| crystal | system | functional | remark | result |
|---|---|---|---|---|
| B-doped silica glass with B/Si = 4/15 (simulated as Si30B8O72) | one NH3 molecule, at one cell's bottleneck, in a ring of 7 Si and 7 O atoms, centred 1.85 Å from the nearest atom of the undisturbed glass, closest contact H to O 2.01 Å | transition-state theory on r²SCAN+rVV10 | not checked against measurements; the glass is a bond-switching model; a lower path may be missing; uncertain by an order of magnitude or more; a real film may be far more permeable | log10 permeability coefficient (mol m⁻¹ s⁻¹ Pa⁻¹) for that cell at 200 °C, dilute gas -22.6; log10 permeability coefficient (mol m⁻¹ s⁻¹ Pa⁻¹) for that cell at 400 °C, dilute gas -20.5; log10 permeability coefficient (mol m⁻¹ s⁻¹ Pa⁻¹) for that cell at 900 °C, dilute gas -18.2 |
| GeSe2 in non-crystalline form | one N2 molecule, bottleneck of one cell, d(center–nearest atom) = 2.51 Å in the unperturbed host, guest–host d_min = 3.03 Å for N···Se | transition-state theory on r²SCAN+rVV10 | not checked against measurements; a learned potential made the glass; the top is approximate, as no saddle converged; uncertain by an order of magnitude or more; a real film may be far more permeable | log10 permeability coefficient (mol m⁻¹ s⁻¹ Pa⁻¹) for that cell at 25 °C, dilute gas -24.7; log10 permeability coefficient (mol m⁻¹ s⁻¹ Pa⁻¹) for that cell at 200 °C, dilute gas -21.0; log10 permeability coefficient (mol m⁻¹ s⁻¹ Pa⁻¹) for that cell at 400 °C, dilute gas -19.0 |
| HfAl2O5 in non-crystalline form | one Ne atom, at one cell's bottleneck, in a ring of 4 Al, 1 Hf and 5 O atoms, centred 1.87 Å from the nearest atom of the undisturbed glass, closest contact Ne to O 2.19 Å | transition-state theory on r²SCAN+rVV10 | not checked against measurements; a learned potential made the glass; the top is approximate, as no saddle converged; uncertain by an order of magnitude or more; a real film may be far more permeable | log10 permeability coefficient (mol m⁻¹ s⁻¹ Pa⁻¹) for that cell at 25 °C, dilute gas -45.0; log10 permeability coefficient (mol m⁻¹ s⁻¹ Pa⁻¹) for that cell at 200 °C, dilute gas -33.6; log10 permeability coefficient (mol m⁻¹ s⁻¹ Pa⁻¹) for that cell at 400 °C, dilute gas -27.8 |
| MgSiO3 in non-crystalline form | one N2 molecule, at one cell's bottleneck, in a ring of 3 Mg, 3 Si and 6 O atoms, centred 1.32 Å from the nearest atom of the undisturbed glass, closest contact N to Mg 2.33 Å | transition-state theory on r²SCAN+rVV10 | not checked against measurements; a learned potential made the glass; bonds of the glass change; a lower path may be missing; the top is approximate, as no saddle converged; uncertain by an order of magnitude or more; a real film may be far more permeable | log10 permeability coefficient (mol m⁻¹ s⁻¹ Pa⁻¹) for that cell at 25 °C, dilute gas -72.0; log10 permeability coefficient (mol m⁻¹ s⁻¹ Pa⁻¹) for that cell at 200 °C, dilute gas -51.0; log10 permeability coefficient (mol m⁻¹ s⁻¹ Pa⁻¹) for that cell at 400 °C, dilute gas -40.4; log10 permeability coefficient (mol m⁻¹ s⁻¹ Pa⁻¹) for that cell at 900 °C, dilute gas -29.5 |
| amorphous TiSi2O6 | one HCl molecule | transition-state theory on rev-vdW-DF2 on r²SCAN+rVV10 geometries | not checked against measurements; a learned potential made the glass; for the intact gas, which may also react with the glass; uncertain by an order of magnitude or more; a real film may be far more permeable; in some cells counted from a lower form of the glass | median log10 gas permeability over 5 cells (mol·m⁻¹·s⁻¹·Pa⁻¹, dilute limit, 200 °C) -31.5; median log10 gas permeability over 5 cells (mol·m⁻¹·s⁻¹·Pa⁻¹, dilute limit, 400 °C) -26.8; median log10 gas permeability over 5 cells (mol·m⁻¹·s⁻¹·Pa⁻¹, dilute limit, 900 °C) -21.8 |
| GeS2 in non-crystalline form | one NH3 molecule | transition-state theory on r²SCAN on r²SCAN+rVV10 geometries | not checked against measurements; a learned potential made the glass; uncertain by an order of magnitude or more; a real film may be far more permeable; in some cells one of the path's saddles is unconfirmed, so the barrier may be too low, or a lower path may be missing, or the barrier is only a lower bound for its path, or the top is approximate, as no saddle converged | median log10 gas permeability over 5 cells (mol·m⁻¹·s⁻¹·Pa⁻¹, dilute limit, 200 °C) -18.1; median log10 gas permeability over 5 cells (mol·m⁻¹·s⁻¹·Pa⁻¹, dilute limit, 400 °C) -17.3 |
| amorphous ZnSnO3 | one H2O molecule, at one cell's bottleneck, in a ring of 3 Sn, 2 Zn and 5 O atoms, centred 1.67 Å from the nearest atom of the undisturbed glass, closest contact H to O 1.27 Å | transition-state theory on r²SCAN+rVV10 | not checked against measurements; a learned potential made the glass; bonds of the glass change; may hold only below about 10^5 Pa; for the intact gas, which may also react with the glass; uncertain by an order of magnitude or more; a real film may be far more permeable | log10 permeability coefficient (mol m⁻¹ s⁻¹ Pa⁻¹) for that cell at 25 °C, dilute gas -59.9 |
| amorphous Al3O3N | one triplet O2 molecule, at one cell's bottleneck, centred 1.4 Å from the nearest atom of the undisturbed glass, closest contact O to Al 1.93 Å | transition-state theory on r²SCAN+rVV10 | not checked against measurements; a learned potential made the glass; bonds of the glass change; the search can miss sites where the gas takes an electron or reacts; for the intact gas, which may also react with the glass; the gas reacts beyond the saddle; the gas is partly an ion, which semilocal DFT favours; some of the gas's spin passes to the glass; a lower path may be missing; uncertain by an order of magnitude or more; a real film may be far more permeable | log10 permeability coefficient (mol m⁻¹ s⁻¹ Pa⁻¹) for that cell at 25 °C, dilute gas -98.1; log10 permeability coefficient (mol m⁻¹ s⁻¹ Pa⁻¹) for that cell at 200 °C, dilute gas -67.8; log10 permeability coefficient (mol m⁻¹ s⁻¹ Pa⁻¹) for that cell at 400 °C, dilute gas -52.4 |
| Zr2Al2O7 in non-crystalline form | one N2 molecule, at one cell's bottleneck, in a ring of 3 Al, 2 Zr and 5 O atoms, centred 0.52 Å from the nearest atom of the undisturbed glass, closest contact N to O 2.16 Å | transition-state theory on r²SCAN+rVV10 | not checked against measurements; a learned potential made the glass; bonds of the glass change; for the intact gas, which may also react with the glass; uncertain by an order of magnitude or more; a real film may be far more permeable | log10 permeability coefficient (mol m⁻¹ s⁻¹ Pa⁻¹) for that cell at 25 °C, dilute gas -87.5; log10 permeability coefficient (mol m⁻¹ s⁻¹ Pa⁻¹) for that cell at 200 °C, dilute gas -60.8; log10 permeability coefficient (mol m⁻¹ s⁻¹ Pa⁻¹) for that cell at 400 °C, dilute gas -47.3 |
| silicon-rich hydrogenated amorphous silicon nitride (SiN:H) with 13% H (modelled as Si52N56H16) | one N2 molecule, at one cell's bottleneck, in a ring of 6 Si and 3 N atoms, centred 1.44 Å from the nearest atom of the undisturbed glass, closest contact N to N 2.18 Å | transition-state theory on r²SCAN+rVV10 | not checked against measurements; the glass is a bond-switching model; for the intact gas, which may also react with the glass; the gas is partly an ion, which semilocal DFT favours; uncertain by an order of magnitude or more; a real film may be far more permeable | log10 permeability coefficient (mol m⁻¹ s⁻¹ Pa⁻¹) for that cell at 25 °C, dilute gas -97.0; log10 permeability coefficient (mol m⁻¹ s⁻¹ Pa⁻¹) for that cell at 200 °C, dilute gas -67.0; log10 permeability coefficient (mol m⁻¹ s⁻¹ Pa⁻¹) for that cell at 400 °C, dilute gas -51.8 |
| a-SiO_x with x = 1.75 (simulation cell: Si40O70) | one He atom, at one cell's bottleneck, in a ring of 7 Si and 7 O atoms, centred 2.07 Å from the nearest atom of the undisturbed glass, closest contact He to O 2.28 Å | transition-state theory on r²SCAN+rVV10 | not checked against measurements; the glass is a bond-switching model; uncertain by an order of magnitude or more; a real film may be far more permeable | log10 permeability coefficient (mol m⁻¹ s⁻¹ Pa⁻¹) for that cell at 25 °C, dilute gas -19.9; log10 permeability coefficient (mol m⁻¹ s⁻¹ Pa⁻¹) for that cell at 200 °C, dilute gas -17.5; log10 permeability coefficient (mol m⁻¹ s⁻¹ Pa⁻¹) for that cell at 400 °C, dilute gas -16.2; log10 permeability coefficient (mol m⁻¹ s⁻¹ Pa⁻¹) for that cell at 900 °C, dilute gas -14.9 |
| porous OSG low-k dielectric (SiCOH) with Si:CH3 = 3:2 (represented by Si27C18O45H54) | one NO molecule | transition-state theory on PBE0-D3(BJ) on r²SCAN+rVV10 geometries | not checked against measurements; the glass is a bond-switching model; the search can miss sites where the gas takes an electron or reacts; uncertain by an order of magnitude or more; a real film may be far more permeable; in some cells the top is approximate, as no saddle converged, or a lower path may be missing | median log10 gas permeability over 5 cells (mol·m⁻¹·s⁻¹·Pa⁻¹, dilute limit, 25 °C) -11.4; median log10 gas permeability over 5 cells (mol·m⁻¹·s⁻¹·Pa⁻¹, dilute limit, 200 °C) -11.9; median log10 gas permeability over 5 cells (mol·m⁻¹·s⁻¹·Pa⁻¹, dilute limit, 400 °C) -12.1 |
| Hf2Si2O5N2 in non-crystalline form | one H2 molecule, bottleneck of one cell, d(center–nearest atom) = 1.77 Å in the unperturbed host, guest–host d_min = 1.83 Å for H···O | transition-state theory on r²SCAN+rVV10 | not checked against measurements; a learned potential made the glass; bonds of the glass change; what the saddle joins is unconfirmed; the barrier is only a lower bound for its path; uncertain by an order of magnitude or more; a real film may be far more permeable | log10 permeability coefficient (mol m⁻¹ s⁻¹ Pa⁻¹) for that cell at 25 °C, dilute gas -43.4; log10 permeability coefficient (mol m⁻¹ s⁻¹ Pa⁻¹) for that cell at 200 °C, dilute gas -32.3; log10 permeability coefficient (mol m⁻¹ s⁻¹ Pa⁻¹) for that cell at 400 °C, dilute gas -26.7; log10 permeability coefficient (mol m⁻¹ s⁻¹ Pa⁻¹) for that cell at 900 °C, dilute gas -21.0 |
| MgAl2O4 in non-crystalline form | one He atom, at one cell's bottleneck, in a ring of 4 Al and 4 O atoms, centred 1.67 Å from the nearest atom of the undisturbed glass, closest contact He to Al 2.00 Å | transition-state theory on r²SCAN+rVV10 | not checked against measurements; a learned potential made the glass; bonds of the glass change; uncertain by an order of magnitude or more; a real film may be far more permeable | log10 permeability coefficient (mol m⁻¹ s⁻¹ Pa⁻¹) for that cell at 25 °C, dilute gas -43.0; log10 permeability coefficient (mol m⁻¹ s⁻¹ Pa⁻¹) for that cell at 200 °C, dilute gas -32.1; log10 permeability coefficient (mol m⁻¹ s⁻¹ Pa⁻¹) for that cell at 400 °C, dilute gas -26.6 |
| LaAlO3 in non-crystalline form | one N2 molecule, at one cell's bottleneck, in a ring of 5 Al and 5 O atoms, centred 1.68 Å from the nearest atom of the undisturbed glass, closest contact N to O 2.39 Å | transition-state theory on r²SCAN+rVV10 | not checked against measurements; a learned potential made the glass; bonds of the glass change; uncertain by an order of magnitude or more; a real film may be far more permeable | log10 permeability coefficient (mol m⁻¹ s⁻¹ Pa⁻¹) for that cell at 25 °C, dilute gas -60.1; log10 permeability coefficient (mol m⁻¹ s⁻¹ Pa⁻¹) for that cell at 200 °C, dilute gas -43.7; log10 permeability coefficient (mol m⁻¹ s⁻¹ Pa⁻¹) for that cell at 400 °C, dilute gas -35.3 |
| amorphous SnO2 | one triplet O2 molecule, at one cell's bottleneck, in a ring of 5 Sn and 5 O atoms, centred 1.43 Å from the nearest atom of the undisturbed glass, closest contact O to O 2.15 Å | transition-state theory on r²SCAN+rVV10 | not checked against measurements; a learned potential made the glass; the search can miss sites where the gas takes an electron or reacts; uncertain by an order of magnitude or more; a real film may be far more permeable | log10 permeability coefficient (mol m⁻¹ s⁻¹ Pa⁻¹) for that cell at 25 °C, dilute gas -64.4; log10 permeability coefficient (mol m⁻¹ s⁻¹ Pa⁻¹) for that cell at 200 °C, dilute gas -46.4; log10 permeability coefficient (mol m⁻¹ s⁻¹ Pa⁻¹) for that cell at 400 °C, dilute gas -37.3 |